First-principles data

Q: What does DFT-r2SCAN give for AuCo2Nb2 in P4/mbm?
A: The E_form is -0.12 eV per atom.

Q: What does DFT-r2SCAN give for Sn3Rh2Zr3 in P-62m?
A: The E_form is -0.69 eV per atom.

Task: estimate the DFT-r2SCAN result for ZnTi2Sb3 in P-4m2.
Answer: E_form -0.37 eV per atom

Task: estimate the DFT-r2SCAN result for AgPd2Sb2 in C2/m.
Answer: E_form -0.25 eV per atom

Q: What does DFT-r2SCAN give for Ag2SiF6 in C2/m?
A: The E_form is -2.46 eV per atom.

Q: What does DFT-r2SCAN give for TiPdPtGa in F-43m?
A: The E_form is -0.78 eV per atom.

Task: estimate the DFT-r2SCAN result for Ba2NiAu6Ge in R-3m.
Answer: E_form -0.48 eV per atom

Q: What does r2SCAN+rVV10 give for GaScRb2Br6 in R-3?
A: The E_form is -1.70 eV per atom.

Q: What does DFT-r2SCAN give for CaAu4Zn2Ga in R-3m?
A: The E_form is -0.36 eV per atom.

Q: What does DFT-r2SCAN give for Zn6Cu6Zr in Immm?
A: The E_form is -0.15 eV per atom.

Q: What does DFT-r2SCAN give for Pt15VMg4 in P4/mmm?
A: The E_form is -0.62 eV per atom.

Q: What does DFT-r2SCAN give for In5Ir2Mg4 in P2/m?
A: The E_form is -0.22 eV per atom.